First-principles data

When Fe2Co3 in I4/mmm is calculated with DFT (r2SCAN), the volume is 11.3 A^3/atom.
We ran DFT (r2SCAN) on WFe7Al18Si4 in R3 and found that its volume is 14.0 A^3/atom.
We ran r2SCAN+rVV10 on Cs2AlOHF5 in C2/m and found that its magnetic moment per atom is 0.00 μB/atom.
We ran DFT (r2SCAN) on MoAl2As2S2 in R3m (remark: without LO-TO splitting) and found that its maximum zone-center phonon frequency (no LO-TO splitting) is 498 cm-1.